Simulation summary

Compound	System	Method	Remark	Result
HfCl₄ adsorbed on amorphous SiO₂ functionalized with Si-CH₃ groups at 4.1 per nm²	intact molecule, surface coverage 0.69 nm^-2	r²SCAN+rVV10	one small patch, and a learned potential made the glass; at best metastable, as a reacted form is lower in r2SCAN+rVV10	deformation energy of the substrate 0.30 eV; adsorbate preparation energy 0.94 eV; adsorbate-surface interaction energy E_int at the adsorbed geometry -2.17 eV; nonlocal dispersion contribution to the adsorption energy -0.43 eV; ΔZPE_ads 0.02 eV; highest harmonic ν̃ of the adsorbate 370 cm-1
SiCl₂ adsorbed on the clean, buckled-dimer Si(100)-p(2×2) surface	intact molecule, surface coverage 0.85 nm^-2	r²SCAN+rVV10	at best metastable, as a reacted form is lower in r2SCAN+rVV10	deformation energy of the substrate 0.48 eV; adsorbate preparation energy 0.08 eV; adsorbate-surface interaction energy E_int at the adsorbed geometry -3.24 eV; nonlocal dispersion contribution to the adsorption energy -0.22 eV; ΔZPE_ads 0.05 eV; highest harmonic ν̃ of the adsorbate 591 cm-1
Hf(OiPr)4 adsorbed on amorphous Al2O3 with 7.2 OH per nm²	intact molecule, surface coverage 0.45 nm^-2	r²SCAN+rVV10	one small patch, and a learned potential made the glass; the surface is metastable, as it has a lower form	deformation energy of the substrate 1.33 eV; adsorbate preparation energy 1.96 eV; adsorbate-surface interaction energy E_int at the adsorbed geometry -6.01 eV; nonlocal dispersion contribution to the adsorption energy -0.98 eV